Simulation summary

Calculations on the bimolecular gas-phase exchange VOCl3 + BH3 → VH(O)Cl2 + BH2Cl with ωB97M-V//ωB97X-D3(BJ) yield an Eckart κ(T) for the highest transition state at T = 100 °C of 1, an Eckart κ(T) for the highest transition state at T = 200 °C of 1, an Eckart κ(T) for the highest transition state at T = 300 °C of 1 and an Eckart κ(T) for the highest transition state at T = 400 °C of 1.
Calculations on the gas-phase ligand exchange TiF4 + SiH2Cl2 → TiHF3 + SiHCl2F with ωB97M-V//ωB97X-D3(BJ) yield an Eckart κ(T) for the highest transition state at T = 100 °C of 1, an Eckart κ(T) for the highest transition state at T = 200 °C of 1, an Eckart κ(T) for the highest transition state at T = 300 °C of 1 and an Eckart κ(T) for the highest transition state at T = 400 °C of 1.
Calculations on the gas-phase oxidative addition Rh(acac)(cod) + NH3 → RhH(acac)(NH2)(cod) (acac: acetylacetonate, cod: 1,5-cyclooctadiene) with ωB97M-V//ωB97X-D3(BJ) yield an Eckart κ(T) for the highest transition state at T = 100 °C of 2.1, an Eckart κ(T) for the highest transition state at T = 200 °C of 1.6, an Eckart κ(T) for the highest transition state at T = 300 °C of 1.3 and an Eckart κ(T) for the highest transition state at T = 400 °C of 1.2.
Calculations on the gas-phase silylation Cu(acac)2 + SiH4 → Cu(SiH3)(acac) + Hacac (Hacac: acetylacetone (enol), acac: acetylacetonate) with ωB97M-V//ωB97X-D3(BJ) yield an Eckart κ(T) for the highest transition state at T = 100 °C of 3.5, an Eckart κ(T) for the highest transition state at T = 200 °C of 2.2, an Eckart κ(T) for the highest transition state at T = 300 °C of 1.7 and an Eckart κ(T) for the highest transition state at T = 400 °C of 1.5.
With ωB97M-V//ωB97X-D3(BJ), we obtain for the oxidative addition reaction Ru(CO)4 + CH4 → RuH(CH3)(CO)4 in the gas phase an Eckart κ(T) for the highest transition state at T = 100 °C of 2.2, an Eckart κ(T) for the highest transition state at T = 200 °C of 1.6, an Eckart κ(T) for the highest transition state at T = 300 °C of 1.4 and an Eckart κ(T) for the highest transition state at T = 400 °C of 1.3.
With ωB97M-V//ωB97X-D3(BJ), we obtain for the gas-phase abstraction VOCl3 + H → VOCl2 + HCl an Eckart κ(T) for the highest transition state at T = 100 °C of 2.5, an Eckart κ(T) for the highest transition state at T = 200 °C of 1.7, an Eckart κ(T) for the highest transition state at T = 300 °C of 1.5 and an Eckart κ(T) for the highest transition state at T = 400 °C of 1.3.
Calculations on the bimolecular gas-phase addition step HI + MoO2F2 → MoO(OH)F2I with ωB97M-V//ωB97X-D3(BJ) yield an Eckart κ(T) for the highest transition state at T = 100 °C of 2.6, an Eckart κ(T) for the highest transition state at T = 200 °C of 1.8, an Eckart κ(T) for the highest transition state at T = 300 °C of 1.5 and an Eckart κ(T) for the highest transition state at T = 400 °C of 1.3.
With ωB97M-V//ωB97X-D3(BJ), we obtain for the oxidative addition reaction W(CO)5 + CH3OH → WH(CH3O)(CO)5 in the gas phase an Eckart κ(T) for the highest transition state at T = 100 °C of 2.8, an Eckart κ(T) for the highest transition state at T = 200 °C of 1.8, an Eckart κ(T) for the highest transition state at T = 300 °C of 1.5 and an Eckart κ(T) for the highest transition state at T = 400 °C of 1.3.
Calculations on the SiF3 + SiH3F abstraction channel of the gas-phase SiF4 + SiH3 reaction with ωB97M-V//ωB97X-D3(BJ) yield an Eckart κ(T) for the highest transition state at T = 100 °C of 1, an Eckart κ(T) for the highest transition state at T = 200 °C of 1, an Eckart κ(T) for the highest transition state at T = 300 °C of 1 and an Eckart κ(T) for the highest transition state at T = 400 °C of 1.
With ωB97M-V//ωB97X-D3(BJ), we obtain for the gas-phase ligand exchange Mo(CH2CHCH2)Cp(CO)2 + BH3 → MoHCp(CO)2 + BH2CH2CHCH2 an Eckart κ(T) for the highest transition state at T = 100 °C of 1, an Eckart κ(T) for the highest transition state at T = 200 °C of 1, an Eckart κ(T) for the highest transition state at T = 300 °C of 1 and an Eckart κ(T) for the highest transition state at T = 400 °C of 1.
With ωB97M-V//ωB97X-D3(BJ), we obtain for the bimolecular gas-phase exchange Rh(CH2CHCH2)3 + AlCl3 → Rh(CH2CHCH2)2Cl + Al(CH2CHCH2)Cl2 an Eckart κ(T) for the highest transition state at T = 100 °C of 1, an Eckart κ(T) for the highest transition state at T = 200 °C of 1, an Eckart κ(T) for the highest transition state at T = 300 °C of 1 and an Eckart κ(T) for the highest transition state at T = 400 °C of 1.
Calculations on the gas-phase reaction HfCp2Cl2 + SiH(NH2)3 → HfHCp2Cl + SiCl(NH2)3 (second reactant: a molecular model of a hydride on nitride; surface modeled: silicon nitride) with ωB97M-V//ωB97X-D3(BJ) yield an Eckart κ(T) for the highest transition state at T = 100 °C of 1, an Eckart κ(T) for the highest transition state at T = 200 °C of 1, an Eckart κ(T) for the highest transition state at T = 300 °C of 1 and an Eckart κ(T) for the highest transition state at T = 400 °C of 1.
Calculations on the gas-phase abstraction Ir(acac)(CO)2 + Cl → Ir(CH3C(O)CHC(CH2)O)(CO)2 + HCl (acac: acetylacetonate) with ωB97M-V//ωB97X-D3(BJ) yield an Eckart κ(T) for the highest transition state at T = 100 °C of 1, an Eckart κ(T) for the highest transition state at T = 200 °C of 1, an Eckart κ(T) for the highest transition state at T = 300 °C of 1 and an Eckart κ(T) for the highest transition state at T = 400 °C of 1.
With ωB97M-V//ωB97X-D3(BJ), we obtain for the protonolysis reaction ZrCl4(g) + N2H4(g) → Zr(NH2NH)Cl3(g) + HCl(g) an Eckart κ(T) for the highest transition state at T = 100 °C of 1, an Eckart κ(T) for the highest transition state at T = 200 °C of 1, an Eckart κ(T) for the highest transition state at T = 300 °C of 1 and an Eckart κ(T) for the highest transition state at T = 400 °C of 1.
With ωB97M-V//ωB97X-D3(BJ), we obtain for the protonolysis reaction TaI5(g) + CH3OH(g) → Ta(CH3O)I4(g) + HI(g) an Eckart κ(T) for the highest transition state at T = 100 °C of 1, an Eckart κ(T) for the highest transition state at T = 200 °C of 1, an Eckart κ(T) for the highest transition state at T = 300 °C of 1 and an Eckart κ(T) for the highest transition state at T = 400 °C of 1.
With ωB97M-V//ωB97X-D3(BJ), we obtain for the gas-phase ligand exchange between Al(N(CH3)2)3 and SiH4 yielding Al(N(CH3)2)2(SiH3) and HN(CH3)2 an Eckart κ(T) for the highest transition state at T = 100 °C of 3.7, an Eckart κ(T) for the highest transition state at T = 200 °C of 2.2, an Eckart κ(T) for the highest transition state at T = 300 °C of 1.7 and an Eckart κ(T) for the highest transition state at T = 400 °C of 1.5.
Calculations on the gas-phase reaction Ti(N(CH3)2)4 + cyclo[CH2SiH2CH2SiH2] → Ti(CH2SiH2CH2SiH2N(CH3)2)(N(CH3)2)3 (second reactant: a molecular model of a carbosilane ring of two Si; surface modeled: a low-k organosilicate) with ωB97M-V//ωB97X-D3(BJ) (remark: another of the model's groups binds in the highest saddle, which may lie too low) yield an Eckart κ(T) for the highest transition state at T = 100 °C of 1, an Eckart κ(T) for the highest transition state at T = 200 °C of 1, an Eckart κ(T) for the highest transition state at T = 300 °C of 1 and an Eckart κ(T) for the highest transition state at T = 400 °C of 1.
With ωB97M-V//ωB97X-D3(BJ), we obtain for the reaction of IrCl(CO)3 with SiH4 to form Ir(SiH3)(CO)3 and HCl in the gas phase an Eckart κ(T) for the highest transition state at T = 100 °C of 1.2, an Eckart κ(T) for the highest transition state at T = 200 °C of 1.1, an Eckart κ(T) for the highest transition state at T = 300 °C of 1.1 and an Eckart κ(T) for the highest transition state at T = 400 °C of 1.1.
Calculations on the gas-phase addition WOCl4 + N2H4 → W(NH2NH)(OH)Cl4 with ωB97M-V//ωB97X-D3(BJ) yield an Eckart κ(T) for the highest transition state at T = 100 °C of 7.6, an Eckart κ(T) for the highest transition state at T = 200 °C of 3.3, an Eckart κ(T) for the highest transition state at T = 300 °C of 2.2 and an Eckart κ(T) for the highest transition state at T = 400 °C of 1.8.
With ωB97M-V//ωB97X-D3(BJ), we obtain for the gas-phase ligand exchange Ga(CH3)3 + BCl3 → Ga(CH3)2Cl + BCl2CH3 an Eckart κ(T) for the highest transition state at T = 100 °C of 1.1, an Eckart κ(T) for the highest transition state at T = 200 °C of 1, an Eckart κ(T) for the highest transition state at T = 300 °C of 1 and an Eckart κ(T) for the highest transition state at T = 400 °C of 1.
Calculations on the protolysis reaction MoF6(g) + (CH3)2NNH2(g) → Mo(CH3N(CH3)NH)F5(g) + HF(g) with ωB97M-V//ωB97X-D3(BJ) yield an Eckart κ(T) for the highest transition state at T = 100 °C of 1.6, an Eckart κ(T) for the highest transition state at T = 200 °C of 1.4, an Eckart κ(T) for the highest transition state at T = 300 °C of 1.2 and an Eckart κ(T) for the highest transition state at T = 400 °C of 1.2.
Calculations on the gas-phase ligand exchange Ni(CH2CHCH2)Cp + AlH3 → NiH(CH2CHCH2) + AlH2Cp with ωB97M-V//ωB97X-D3(BJ) yield an Eckart κ(T) for the highest transition state at T = 100 °C of 1, an Eckart κ(T) for the highest transition state at T = 200 °C of 1, an Eckart κ(T) for the highest transition state at T = 300 °C of 1 and an Eckart κ(T) for the highest transition state at T = 400 °C of 1.
Calculations on the gas-phase oxidative addition Ru(Me-amd)2(CO) + HCl → RuH(Me-amd)2Cl(CO) (Me-amd: N,N'-dimethylacetamidinate) with ωB97M-V//ωB97X-D3(BJ) yield an Eckart κ(T) for the highest transition state at T = 100 °C of 1, an Eckart κ(T) for the highest transition state at T = 200 °C of 1, an Eckart κ(T) for the highest transition state at T = 300 °C of 1 and an Eckart κ(T) for the highest transition state at T = 400 °C of 1.
Calculations on the gas-phase reaction Ru(chd)(CO)2 + Si(NH2)(OSiH3)3 → RuH(NHSi(OSiH3)3)(chd)(CO)2 (second reactant: a molecular model of an amino group on oxide; surface modeled: silicon oxynitride; chd: 1,3-cyclohexadiene) with ωB97M-V//ωB97X-D3(BJ) yield an Eckart κ(T) for the highest transition state at T = 100 °C of 2.4, an Eckart κ(T) for the highest transition state at T = 200 °C of 1.7, an Eckart κ(T) for the highest transition state at T = 300 °C of 1.4 and an Eckart κ(T) for the highest transition state at T = 400 °C of 1.3.